Calculated properties

At the PET-OMAD-S (machine-learned potential) level, zinc-blende SiGe in F-43m, no. 216 (+2.4% strain applied along the [001] axis) shows an energy relative to the unstrained structure of 3.528 meV atom⁻¹ and a uniaxial stress (tension positive) of 2.255 GPa.

According to DFT-r2SCAN, HZO in Pc, no. 7 (under biaxial strain of -1% in the (001) plane) has an energy relative to the unstrained structure of 3.078 meV atom⁻¹ and an average in-plane stress (σxx + σyy)/2 (tensile > 0) of -4.384 GPa.

According to DFT-PBEsol, AgCd2InS4 in I-42m (-3% biaxial strain in the (001) plane) has an energy relative to the unstrained structure of 6.864 meV atom⁻¹ and an average in-plane stress (σxx + σyy)/2 (tensile > 0) of -1.535 GPa.

At the DFT-r2SCAN level, BSi2As in I-42d, no. 122 (under biaxial strain of +0.5% in the (100) plane) shows an energy relative to the unstrained structure of 0.592 meV atom⁻¹ and an average in-plane stress (σxx + σyy)/2 (tensile > 0) of 1.162 GPa.

At the DFT-r2SCAN level, Rb2PbCd2Se4 in C2/m, no. 12 (+3% strain applied along the [010] axis) shows an energy relative to the unstrained structure of 3.694 meV atom⁻¹ and a uniaxial stress (tension positive) of 1.242 GPa.

At the DFT-r2SCAN level, zinc-blende GaSb in F-43m (+2.4% shear strain between [001] and [110]) shows an energy relative to the unstrained structure of 2.252 meV atom⁻¹ and a tangential stress of 1.043 GPa.

According to DFT-PBEsol, β-zirconium molybdate (-2% strain applied along the [100] axis) has an energy relative to the unstrained structure of 1.422 meV atom⁻¹ and a uniaxial stress (tension positive) of -1.667 GPa.

According to mBEEF, tetragonal perovskite lead titanate (uniaxially strained by +2% along [100], zero transverse strain) has an energy relative to the unstrained structure of 2.501 meV atom⁻¹ and a uniaxial stress (tension positive) of 3.326 GPa.